r2SCAN meta-GGA predicts that a neutral O vacancy in LaIrO5 (space group P-1) (site 2i at 0.26 0.71 0.96, O-rich) has a defect formation energy of 0.18 eV.
r2SCAN meta-GGA predicts that a neutral vacancy on the Sc sublattice in Sc3Ni20B6 (space group Fm-3m) (4a site (0, 0, 0), Sc-rich conditions) has a defect formation energy of 2.84 eV.
r2SCAN meta-GGA gives a neutral vacancy on the B sublattice in Ni3B (space group Pnma) (B-rich conditions) a defect formation energy of 1.93 eV.
r2SCAN+rVV10 gives a neutral vacancy on the Cl sublattice in Tl10Hg3Cl16 (space group I4/m) (Wyckoff position 4e at (0, 0, 0.1), Cl-rich limit) a defect formation energy of 2.51 eV.
r2SCAN meta-GGA gives a neutral vacancy on the Sr sublattice in Sr10(PO4)6S (space group P-3) (2d position, fractional coordinates 1/3, 2/3, 0.52, strontium-rich environment) a defect formation energy of 8.18 eV.
r2SCAN meta-GGA predicts that a neutral vacancy on the Ni sublattice in MgNiAl4 (space group Pmma) (Ni-rich conditions) has a defect formation energy of 2.12 eV.
r2SCAN meta-GGA predicts that a neutral vacancy on the Pt sublattice in CaPtAl (space group Pnma) (Pt-rich conditions) has a defect formation energy of 2.98 eV.
r2SCAN+rVV10 predicts that a neutral vacancy on the Se sublattice in Na3SbSe3 (space group P213) (Se-rich conditions) has a defect formation energy of 2.28 eV.
r2SCAN meta-GGA predicts that a neutral vacancy on the Hf sublattice in HfB12 (space group Fm-3m) (Hf-rich conditions) has a defect formation energy of 4.44 eV.
r2SCAN meta-GGA gives a neutral Ge vacancy in B20 FeGe (space group P213) (Ge-rich) (remark: ends as Fe on Ge's site beside a vacancy of Fe) a defect formation energy of 0.86 eV.
r2SCAN meta-GGA gives a neutral Sc vacancy in ScGe (space group Cmcm) (Sc-rich) a defect formation energy of 2.96 eV.
r2SCAN meta-GGA predicts that a neutral Ni vacancy in Ba2NiCuP2 (space group P-6m2) (Ni-rich) has a defect formation energy of 0.21 eV.